Simulation summary

Within PET-OMat-S (machine-learned potential), hexagonal HfCuZn [#187] is found to have a cell volume per atom of 15.9 Å^3/atom.
RuCo2Al3 [P4/mmm] was studied in LAK, where its cell volume per atom equals 12.3 Å^3/atom.
hexagonal Sc3PtZn3Si2 [#189] was studied in LDA, where its cell volume per atom equals 15.9 Å^3/atom.
Within SevenNet-0 (machine-learned potential), tetragonal YCuOTe [#129] is found to have a cell volume per atom of 19.0 Å^3/atom.